DFT-PBEsol predicts that Ru at the Σ3 (110) twist grain boundary in bcc Mo (1.19 solute atoms per nm²) (remark: the same calculation in r2SCAN missed its lab check) has a lowest segregation energy E_seg,min with respect to the most stable solute site in bulk Mo (negative if bound) of -0.40 eV.